| compound | space group | system | measured | method | remark | result |
|---|---|---|---|---|---|---|
| ordered Ba₀.₂₅Sr₀.₇₅ZrO₃ | Pm, No. 6 | neutral missing strontium atom (VSr) (site 1 of 3), relative to the pure elements, supercell of 40 atoms | - | DFT-HSE06 | doubtful: it includes the strain energy of another functional's geometry | defect formation energy 10.17 eV |
| YSc4 | C2/m | neutral Sc-on-Y antisite, 30-atom cell, Y-rich | - | DFT-HSE06 | doubtful: it includes the strain energy of another functional's geometry | defect formation energy -0.22 eV |
| Al₂SrTe₄ | I422, No. 97 | neutral missing aluminum atom (VAl), relative to the pure elements, supercell of 28 atoms | - | MACE-MPA-0 (machine-learned potential) | - | defect formation energy 2.64 eV |
| PbHgMgSiP₄ | I4̄, No. 82 | - | - | DFT-r2SCAN | - | elastic Debye temperature 287.8 K |
| MgCaP₂TeSe₅ | P1, No. 1 | - | - | HSE06+D3 | - | density 3.955 g/cm³; mean distance to the nearest neighbour 2.342 Å; lattice constant a 6.629 Å; lattice constant b 6.655 Å; lattice constant c 8.000 Å; mean distance from Se to its nearest neighbour 2.192 Å |
| CoFe₇(110) slab | Fmmm, No. 69 | 5.9 Å slab | - | DFT-PBEsol | doubtful | mean distance to the nearest neighbour 2.386 Å; distance between the film's outermost nuclei 4.025 Å; shortest distance between two atoms 2.377 Å |
| CdS | Cm, No. 8 | - | CdS (wurtzite, zincblende): electron mass 0.21 m_e (300 K) | DFT-r2SCAN | - | mean electron mass 0.15 electron masses |
| Hf4NbC5 | C2/m | neutral Hf vacancy (site 2 of 2), 30-atom cell | - | DFT-r2SCAN | - | density of states within about 0.4 eV of the Fermi level 0.220 states/eV per atom |